DFT results

Q: What does DD-RSH-CAM with spin-orbit coupling give for orthorhombic NaGaO2 in Pna2_1?
A: The calculated VBM–CBM gap is 6.96 eV.

Q: What does r2SCAN+rVV10 give for rhombohedral Cs3Bi2Cu3O6 in R-3m?
A: The volume is 22.4 Å3/atom.

Task: estimate the DFT-r2SCAN result for MgZrZn4 in F-43m.
Answer: bulk elastic modulus 94 GPa

Q: What does DFT-r2SCAN give for the cubic Sr2FeMoO6 (210) surface?
A: The work function φ is 3.34 eV.